Relaxed structures from a DFT study of the reaction Al(CH3)2Cl* → Al(CH3)2* + Cl* on Al/Sc-terminated Al3Sc(111) precovered with 3.0 (Cp) per nm²

They can include metastable forms and reference structures, such as a clean host or a free molecule. Learned potentials proposed many of the starting structures, and made any amorphous part.

A slab (Al84C30H30Sc28), relaxed in rev-vdW-DF2 with the first 56 atoms held:
172
Lattice="15.3199 0 0 -7.66 13.2674 0 0 0 25" pbc="T T F"
Sc 0 0 6
Al 7.66 0 6
Al 2.736 0.948 6
Al 10.396 0.948 6
Sc 5.471 1.895 6
Al 13.131 1.895 6
Al 0.547 2.843 6
Al 8.207 2.843 6
Al 3.283 3.791 6
Sc 10.943 3.791 6
Al -1.641 4.738 6
Al 6.019 4.738 6
Sc 1.094 5.686 6
Al 8.754 5.686 6
Al -3.83 6.634 6
Al 3.83 6.634 6
Al -1.094 7.581 6
Sc 6.566 7.581 6
Al 1.641 8.529 6
Al 9.301 8.529 6
Sc -3.283 9.477 6
Al 4.377 9.477 6
Al -0.547 10.424 6
Al 7.113 10.424 6
Al -5.471 11.372 6
Sc 2.189 11.372 6
Al -2.736 12.32 6
Al 4.924 12.32 6
Al 6.019 0.316 8.364
Al 13.678 0.316 8.364
Al 1.094 1.264 8.364
Sc 8.754 1.264 8.364
Al 3.83 2.211 8.364
Al 11.49 2.211 8.364
Sc -1.094 3.159 8.364
Al 6.566 3.159 8.364
Al 1.641 4.107 8.364
Al 9.301 4.107 8.364
Sc 4.377 5.054 8.364
Al 12.037 5.054 8.364
Al -0.547 6.002 8.364
Al 7.113 6.002 8.364
Al 2.189 6.95 8.364
Sc 9.848 6.95 8.364
Al -2.736 7.897 8.364
Al 4.924 7.897 8.364
Sc 0 8.845 8.364
Al 7.66 8.845 8.364
Al -4.924 9.793 8.364
Al 2.736 9.793 8.364
Al -2.189 10.74 8.364
Sc 5.471 10.74 8.364
Al 0.547 11.688 8.364
Al 8.207 11.688 8.364
Sc -4.377 12.636 8.364
Al 3.283 12.636 8.364
Sc 12.038 0.625 10.69
Sc 2.166 2.53 10.733
Al 4.903 3.506 10.739
Sc 7.638 4.43 10.693
Sc -2.175 6.333 10.689
Sc 3.291 8.219 10.698
Sc 8.766 10.096 10.72
Sc -1.074 12.027 10.723
Al 4.354 0.604 10.753
Al -0.574 1.562 10.824
Al 7.175 1.598 10.76
Al 9.858 2.579 10.794
Al 12.556 3.473 10.822
Al -0.022 4.433 10.837
Al 10.398 5.348 10.803
Al 2.707 5.363 10.785
Al 5.476 6.327 10.814
Al 0.577 7.25 10.793
Al 8.213 7.244 10.84
Al -4.365 8.196 10.849
Al 6.03 9.139 10.795
Al -1.645 9.18 10.798
Al 1.117 10.127 10.805
Al -3.8 11.035 10.789
Al 3.817 11.073 10.793
Al 6.593 12.016 10.791
Al -6.022 12.959 10.822
Al 1.661 12.98 10.849
Sc 5.49 1.911 13.038
Al 3.79 6.56 13.028
Al -1.015 7.624 13.005
Al 4.393 9.552 13.044
Al -0.484 10.391 13.048
Al -5.361 11.387 13.034
Al 4.997 12.292 13.026
Al 7.654 0.13 13.141
Al 2.838 0.946 13.133
Al 10.406 1.171 13.088
Al 0.422 2.825 13.058
Al 3.357 3.781 13.141
Al -1.781 4.686 13.12
Al 5.965 4.677 13.1
Al 8.846 5.633 13.133
Al 11.438 6.518 13.12
Al 9.314 8.444 13.113
Al 1.616 8.554 13.106
Al 7.051 10.403 13.054
Al 13.066 1.964 13.205
Al -2.737 12.39 13.163
Al 8.23 2.887 13.265
Sc 1.066 5.64 13.605
Sc 6.517 7.555 13.594
Sc -3.241 9.462 13.597
Sc 2.201 11.458 13.582
Sc -7.595 13.232 13.617
Sc 10.921 3.836 14.357
H 4.034 13.142 15.644
H 9.094 0.578 15.685
C 0.602 4.354 15.741
H 4.825 5.691 15.697
C 5.523 6.524 15.703
H -2.018 7.357 15.718
C 5.194 7.904 15.74
C -2.538 8.308 15.721
H 8.167 10.799 15.739
C 8.061 11.88 15.742
C 3.192 12.454 15.676
H -5.131 12.592 15.703
C -6.194 12.818 15.713
C 1.822 12.829 15.687
C 0.91 0.849 15.84
H 0.24 3.332 15.766
C 1.952 4.782 15.832
H -1.314 5.48 15.799
C -0.229 5.504 15.768
C 6.934 6.406 15.803
H 4.191 8.323 15.754
C -3.941 8.489 15.821
C -1.925 9.588 15.766
H -0.855 9.767 15.802
C 3.261 11.044 15.845
C 1.046 11.651 15.839
H 1.494 1.76 15.934
H 2.824 4.136 15.927
H 7.475 5.466 15.86
C 1.952 6.201 15.913
C 0.606 6.645 15.883
C 7.476 7.716 15.927
H 10.645 7.692 15.889
C 6.4 8.638 15.888
C -4.196 9.881 15.909
C 1.937 10.547 15.942
C -2.948 10.562 15.879
C 6.847 12.6 15.906
C 14.82 0.713 15.965
H 0.272 7.672 16.002
H 6.466 9.712 16.03
H 4.173 10.465 15.955
H -2.8 11.633 16.006
H -0.033 11.634 15.957
H 5.864 12.16 16.039
H 14.105 1.515 16.132
H 2.821 6.829 16.076
H 8.519 7.967 16.099
H 1.66 9.512 16.129
H -5.165 10.336 16.078
H 8.735 3.055 16.523
C 9.747 3.456 16.518
C 10.101 4.83 16.497
C 11.513 4.922 16.538
H 9.416 5.672 16.503
H 11.016 1.62 16.646
C 10.947 2.7 16.571
C 12.038 3.607 16.579
H -3.241 5.846 16.597
H 13.091 3.347 16.654
